First-principles data

formula & symmetry & system & theory & result \\
\hline
cubic Laves phase NbCo$_2$ & - & Zr$_\text{Co}$ center, 6.25% Zr & r²SCAN & density of states within about 0.4 eV of the Fermi level 1.372 states/eV per atom \\
hafnium nickel arsenide (HfNi$_2$As$_2$) & #164 & Pt$_\text{Ni}$ center, 1 in 12 & LDA & density of states within about 0.4 eV of the Fermi level 0.604 states/eV per atom \\
Mo2C & P-31m & Nb substituting for Mo, 1 in 18 & r²SCAN & density of states within about 0.4 eV of the Fermi level 0.588 states/eV per atom \\
Sn2Ge3 & C2 & - & HSE12s & density of states within about 0.4 eV of the Fermi level 0.019 states/eV per atom \\
tungsten ruthenium silicide (WRu$_3$Si$_2$) & #123 & Ge$_\text{Si}$ center, 25% Ge & r2SCAN+SOC & density of states within about 0.4 eV of the Fermi level 0.412 states/eV per atom \\
TaMoS4 & P1 & neutral Ta vacancy, 36-atom cell & HSE06+D3(BJ) & density of states within about 0.4 eV of the Fermi level 0.347 states/eV per atom \\
Ag-Ga-Al compound Ag$_2$Ga$_3$Al$_6$ & #166 & Ga$_\text{Ag}^{×}$ center, 44-atom cell & PBEsol & density of states within about 0.4 eV of the Fermi level 0.335 states/eV per atom \\
Cr-Pt-Al compound CrPt$_2$Al$_4$ & #12 & Ga$_\text{Al}$ center (11-fold site), 1 in 24 & HSE12 & density of states within about 0.4 eV of the Fermi level 0.142 states/eV per atom; net spin moment of the cell 0.016 μB; largest spin moment on one atom 3.640 μB \\